Computed values

unsupported (-111) nanosheet comprising 6 cationic layers of m-ZrO2 (P21/c), bare slab, 1 Sr_Zr + 1 V_O per 44 Å² cell, Sr in the 2nd cation layer
functional: r2SCAN+rVV10
remark: not checked against measurements; includes a move of the O vacancy to the surface
ΔE_sol (host + rock-salt SrO → doped host + monoclinic ZrO2): 0.740 eV per Sr
change in E_vac(dopant side) − E_vac(far side) due to doping: -0.61 eV